When a substitutional nitrogen impurity at the oxygen site (N_O) (4-fold site) in C2NaO2 (P21/c) (doped with 12.5% nitrogen) is calculated with DFT (LDA), the net spin magnetisation per cell is 1 Bohr magnetons and the maximum local spin moment is 0.444 Bohr magnetons.